DFT results

Within RPBE ΔSCF on r²SCAN+rVV10 geometries, an O atom (bonded to C; one of 2 alike) of intact adsorbed CoCp(CO)2 on clean (010) face of orthorhombic NiSi (Pnma, shortest axis b) (coverage = 0.89/nm2) (remark: not checked against measurements; the thin slab distorts; the surface is metastable, as it has a lower form; partly dissociated, with a bond stretched by over 18%) is found to have a ΔEB(O 1s) + Φ(adsorbate-free surface), relative to gaseous (C5H5)Co(CO)2, O bonded to C of -2.59 eV.
the reaction Ru(hfac)2(CO)2* → Ru(hfac)2(CO)* + CO* on Ru(0001) precovered with 15.7 Zn per nm² (1.59 nm² cell, hfac: hexafluoroacetylacetonate) was studied in RPBE//rev-vdW-DF2, where its transition-state energy relative to the gas-phase reactant equals 3.11 eV.
Within r²SCAN+rVV10 with HSE06 band edges, Ni_As in alpha-arsenic triselenide (4e position, CN = 3 (Se), average neighbour distance 2.42 Å) (remark: a further charge may be stable; this method missed its lab check) is found to have a maximum stable charge state of 1 e.
grain boundary diffusion of F in bcc Mo along the Σ5(210)[001] symmetric tilt boundary was studied in DFT (PBEsol) (remark: the same calculation in r2SCAN missed its lab check), where its energy change on segregation from the lowest-energy site in bulk Mo (negative if energetically favourable) equals -2.52 eV.
Within TASK on r²SCAN geometries, 3C-SiC (F-43m) with Mg on 1.56% of the Si sites (7.6×10²⁰ cm⁻³) (periodic array of neutral dopants, at the undoped r2SCAN lattice, no spin-orbit coupling) (remark: not checked against measurements; the valence band edge is ill-defined) is found to have a theoretical average energy of the next-to-lowest minority-spin dopant-induced band in the gap, from the valence band edge of 0.52 eV, a theoretical band bottom of the second-lowest minority spin impurity band in the band gap above the valence band maximum of 0.45 eV, a theoretical upper band edge of the second-lowest minority-spin defect band in the gap, relative to the valence band top of 0.58 eV, an occupation fraction of the 2nd-lowest minority-spin gap-state band of 3 %, a Mg share of the second-lowest minority-spin impurity band in the gap of 4 % and a fraction of the second-lowest minority-spin in-gap impurity band localized on the neighbors of Mg of 42 %.
an extra Ti atom in amorphous Si3N4 (charge +3, Fermi level at mid-gap, mean over cells' lowest sites) was studied in r2SCAN meta-GGA (remark: not checked against measurements; a learned potential made the glass; the guest binds to a flaw of the glass in some cells), where its E_sol (ref. bulk Ti) equals 1.06 eV and its E_sol (ref. free Ti atom) equals -3.58 eV.
Within r2SCAN meta-GGA, Pd_Ge in germanium (using measured cell parameters, net charge 0) (remark: such values missed their lab check; the ground state's spin is unsure; one k-point can split like atoms by about 0.3 eV) is found to have an initial-state Ge 2p core-level shift (CLS, binding-energy scale) from the perfect lattice for one atom in the shell 2.4 Å from the defect center, ranked 3rd of the shell's 3 site classes by decreasing value of -0.71 eV, a Ge 2p BE shift vs. defect-free bulk in the initial-state approximation (single atom 2.4 Å from the defect centre, 2nd highest in value of 3 environments at this distance) of -0.27 eV, a mean initial-state Ge 2p core-level shift (ΔBE) from the perfect lattice for 2 atoms in the shell 2.4 Å from the defect center, highest in value of the shell's 3 environments of 0.06 eV, a Ge 2p binding energy shift from the defect-free crystal in the initial-state approximation, for one atom 3.8 Å from the defect centre (lower value of 2 site types at this distance) of -0.13 eV, an initial-state Ge 2p core-level binding energy shift relative to the pristine crystal, averaged over 2 atoms at 3.8 Å from the defect center (higher value of 2 inequivalent site types at that distance) of 0.03 eV and a Ge 2p binding energy shift from the defect-free crystal in the initial-state approximation, for one atom 3.9 Å from the defect centre (lower value of 2 site types at this distance) of -0.14 eV.
wurtzite CdSe (P63mc) with Cl on 2.78% of the Se sites (4.9×10²⁰ cm⁻³) (periodic array of neutral dopants, at the undoped r2SCAN+rVV10 lattice, no spin-orbit coupling) was studied in TASK on r²SCAN geometries (remark: not checked against measurements), where its height of the Fermi level above the conduction band bottom in the undoped crystal with the same free-electron density and a uniform neutralising background equals 0.964 eV.
Within PBEsol on HSE06 geometries, a nearest-neighbor Zn_Al–Cu_i pair in corundum (alumina) (charge +1, spin 1/2, about C1 symmetry, nucleus: O with 4 Al at 1.93 to 2.08 Å and 1 Cu at 1.96 Å, 1.96 Å from the atom with the most spin) is found to have a ¹⁷O isotropic hyperfine coupling constant of -28.7 MHz, an axial component of the ¹⁷O hyperfine tensor, (A∥ − A_iso)/2 of -17.2 MHz, an oxygen-17 quadrupole coupling constant (QCC) of 2.37 MHz and a spin density integrated over the atom's Voronoi cell of 0.098 electrons.
Within harmonic transition-state theory on rev-vdW-DF2, the reaction Co(acac)3* → Co(CH3C(O)CHC(CH2)O)(acac)2* + H* on Co/Si-terminated CoSi(100) precovered with 1.9 N(CH3)2 per nm² (1.56 nm² cell, acac: acetylacetonate) (remark: this method missed its lab check on clean surfaces' barriers; any barrier to entering the layer is left out; may be too fast, as any rise to the separated fragments isn't counted) is found to have a log10(sr) at 300 °C, with sr the reactive sticking coefficient without blocking by the layer of -2.6.
Within r²SCAN on HSE06 geometries, a nearest-neighbor Cd_Ga–Mg_Ga pair in gallium phosphide (charge state -1, total spin 1/2, point group approx. Cs) is found to have a net unpaired spin on all cadmium atoms combined of 0.04 electrons, a net unpaired spin on all gallium atoms combined of 0.04 electrons, a net unpaired spin on all magnesium atoms combined of 0.03 electrons and a net unpaired spin on all phosphorus atoms combined of 0.89 electrons.
N on O's site near the interface of amorphous Al2O3 on amorphous InGa3Zn2O8 (1.8 Å into the amorphous Al2O3 from interface 1, at a site bonded to 2 Al + 1 Ga) was studied in r2SCAN meta-GGA (remark: one site in one model; the same calculation in HSE06 missed its lab check), where its (0/-1) charge transition level above the VBM of amorphous InGa3Zn2O8 equals 1.63 eV.
Pt on Sn's site in rutile SnO2 in P42/mnm (charge +1, spin 1/2, about D2h symmetry, nucleus: Sn with 6 O at 2.06 to 2.08 Å, 3.2 Å from the atom with the most spin, mean of 2 alike) was studied in HSE06 hybrid DFT (remark: the isotropic part lacks core polarization), where its A(¹¹⁹Sn) principal value (smallest in magnitude) equals 23.6 MHz, its A(¹¹⁹Sn) principal value (middle in magnitude) equals 24.3 MHz and its largest-magnitude ¹¹⁹Sn A-tensor principal component equals 25.0 MHz.
Within PBEsol on HSE06 geometries, a nearest-neighbor La_Hf–H_i pair in zircon-type hafnium silicate (charge +2, spin 1, about C1 symmetry, nucleus: H with 1 O at 0.99 Å and 1 La at 2.65 Å, part of the defect, 6.68 Å from the atom with the most spin) (remark: the defect's images may have set the spin's place) is found to have an isotropic hyperfine constant a of the ¹H nucleus of -0.06 MHz, an axial component b of the ¹H hyperfine tensor (with A∥ = a + 2b) of 0.17 MHz and a spin density integrated over the atom's Voronoi cell of 0.000 electrons.
Within HSE06-D3(BJ)//r²SCAN+rVV10, the reaction Zr(NMe2)4 → Zr(NMe2)3* + NMe2* (dissociative adsorption) on bare m-ZrO2(-111) (1.33 nm² surface cell) (remark: not checked against measurements) is found to have an energy of adsorption of the unreacted species (exothermic taken as negative) of -3.97 eV and a ΔE from the isolated reactants to the product at the lowest-energy site found of -4.38 eV.
Al_Ti in anatase titanium dioxide in I41/amd (μ_tot(q = 0) = 1 μB, μ_tot(q = -1) = 0 μB) was studied in DD-r²SCAN (remark: the same atoms are lower as another defect; such values missed their lab check), where its effective mode energy in charge state 0, one-dimensional 0/-1 configuration coordinate equals 43 meV, its reorganisation energy λ for q = -1, starting at the q = 0 equilibrium geometry equals 1.59 eV, its dimensionless Huang–Rhys coupling constant S for the defect relaxing in charge state -1 from its charge 0 geometry equals 28, its effective mode energy in charge state -1, one-dimensional 0/-1 configuration coordinate equals 52 meV and its emission linewidth at 0 K for electron capture by the 0 charge state equals 0.68 eV.